First-principles data

Crystal & System & Method & Remark & Local s spin magnetization inside the PAW sphere [electrons] & Atomic p spin population (PAW sphere) [electrons] & d spin density integrated over the atom's PAW sphere [electrons] \\
\hline
amorphous phase of InGaZnO4 (3 K/ps quench) & In atom (neighbours O at 2.04, 2.11, 2.20 and 2.27 Å; nearest metal In at 3.09 Å; 2.08 Å from the defect) with the most spin in its sphere at an O vacancy (charge +1; the missing O was bonded to 3 In; nearest metals In at 2.1 Å, In at 2.2 Å, In at 2.3 Å, Zn at 2.9 Å and Ga at 3.4 Å) & HSE06 on r2SCAN geometries & a learned potential made the glass; this form is never the stable one in HSE06 & 0.097 & 0.046 & 0.008 \\